4H-carborundum, As interstitial defect, 4H, q = 0, 1 unpaired electron, 1×10²⁰ cm⁻³, averaged over crystal directions by PBEsol (partly with r2SCAN force constants) + T-matrix and Boltzmann transport (remark: the same calculation in r2SCAN missed its lab check; leaves out scattering by the defect's spin or reorientation; from a small supercell, whose images affect the defect strongly; rough, as a distortion around the defect is nearly unstable) -> lattice thermal conductivity κ_L at room temperature for a boundary mean free path of 20 nm 20.6 W/m·K, lattice thermal conductivity κ_L at room temperature for a boundary mean free path of 100 nm 37.5 W/m·K, lattice thermal conductivity κ_L at room temperature for a boundary mean free path of 1000 nm 58.8 W/m·K
ZnInGaO4 (IGZO) (No. 160), substitutional Au on the In site, ordered model, q = 0, defect density 1e20 cm⁻³, orientational average by PBEsol (partly with r2SCAN force constants) + T-matrix and Boltzmann transport (remark: the same calculation in r2SCAN missed its lab check; the real, disordered material conducts heat much less well) -> phonon thermal conductivity at room temperature with the defect's mass mismatch but unchanged force constants 20.5 W/m·K, lattice thermal conductivity κ_L at room temperature including only the force-constant perturbation of the defect 20.5 W/m·K